Calculated properties

1. CH₃C(C)CH₂* → CH₃C(C)CH* + H* on Ru(0001): harmonic transition-state theory on rev-vdW-DF2 (remark: this method missed its lab check on barriers) log10 k_fwd (s⁻¹) at 200 °C 10.6, log10 k_fwd (s⁻¹) at 300 °C 11.1, log10 k_fwd (s⁻¹) at 400 °C 11.4, base-10 logarithm of the per-site reverse rate constant in s⁻¹ at 300 °C and unit coverages 7.9
2. the reaction Mo(C6H6)2* → Mo(cyclo[CCHCHCHCHCH])(C6H6)* + H* on Mo(110) precovered with 11.4 O per nm², 1.75 nm² cell: harmonic transition-state theory on rev-vdW-DF2 (remark: this method missed its lab check on clean surfaces' barriers; includes a transfer of charge that depends on the cell, and is probably overstated; the layer has a lower arrangement that the search missed; the barrier may be too high, as the path starts above the reactants' lowest state; the layer rearranges into a higher form than its reference, and a lower one may exist) log10 k_fwd (s⁻¹) at 200 °C 1.0, log10 k_fwd (s⁻¹) at 300 °C 3.1, log10 k_fwd (s⁻¹) at 400 °C 4.5